rutile RhO2, (001) facet, 6.2 Å film by GGA-PBEsol => ionization potential (IP) 5.5 eV
HfPt2SSe5 (Cm), sheet, 2 layers by HSE06@PBE (remark: doubtful: the cells may differ in a second way, such as a distortion that only some of them made, so their differences needn't come from the stated change) => ionization potential (IP) 5.6 eV
Mo3TeSe5, sheet by GGA-PBE (remark: doubtful) => ionization potential (IP) 5.4 eV
B2 N1 P1 (R3m, no. 160), (11-20) facet, 8.7 Å film by HSE => ionization potential (IP) 5.3 eV
Bi1 Sb1 Se3 (R3m, no. 160), isolated sheet, 2 layers by r²SCAN (remark: doubtful) => ionization potential (IP) 5.4 eV
Ag1 F1 S1 Sr1 (P4/nmm, no. 129), (100) facet, 8.1 Å film by rev-vdW-DF2 => ionization potential (IP) 4.1 eV
Mo1 S6 W2 (Cm, no. 8), isolated sheet, 1 layer by rev-vdW-DF2 => ionization potential (IP) 5.9 eV
Ge3 Si1 (P3m1, no. 156), (11-20) facet, 7.9 Å film, hydrogen-capped by GGA-PBE => ionization potential (IP) 4.7 eV
Hf1 S6 Sn2 (R-3, no. 148), isolated sheet, 2 layers by HSE06@PBE => ionization potential (IP) 7.4 eV
1T-HfS2 (P-3m1, no. 164), isolated sheet, 1 layer by PBE+D3(BJ) => ionization potential (IP) 6.3 eV
Cl1 K1 O3, film, in (010) orientation,, about 11 Å thick by GGA-PBEsol => ionization potential (IP) 6.8 eV
zinc-blende TaC, (110) facet, 6.7 Å film by DFT-LDA => ionization potential (IP) 4.5 eV